Computed values

amorphous indium gallium zinc oxide with an atomic ratio of In:Ga:Zn = 3:1:1, In atom (neighbours O at 2.11, 2.12, 2.18, 2.19 and 2.45 Å; H at 1.85 Å; nearest metal Zn at 3.18 Å; 1.85 Å from the defect) at an O vacancy holding one H (charge -1; as H on metal; the missing O was bonded to 3 In and 1 Zn; nearest metals In at 2.0 Å, Zn at 2.2 Å, In at 2.3 Å, In at 2.3 Å and Ga at 3.0 Å) by LAK on r2SCAN geometries (remark: such values missed their lab check, which had only other elements; a learned potential made the glass; it may ionize in a larger cell; metals trap two of the electrons, and in HSE06 such forms are almost never as stable as charge +1; includes a lasting rearrangement of the glass) -> quadrupole coupling constant C_Q of ¹¹⁵In 215 MHz, electric field gradient asymmetry parameter 0.82
amorphous In-Zn-O with In:Zn = 5:1, O atom (neighbours Zn at 2.03 Å (which has 4 O), In at 2.12 Å (5 O), In at 2.20 Å (6 O), In at 2.38 Å (5 O); 3.1 Å from the defect) at an O vacancy holding one H (charge +1; as H on metal; the missing O was bonded to 3 In; nearest metals In at 1.9 Å, In at 2.0 Å, In at 2.1 Å, In at 3.6 Å and In at 3.7 Å) by HSE06 ΔSCF on r2SCAN geometries (remark: not checked against measurements; a learned potential made the glass; without the cell's charged background, about 0.2 eV higher per unit of positive charge) -> O 1s binding energy relative to the average for oxygen in the defect-free film 0.19 eV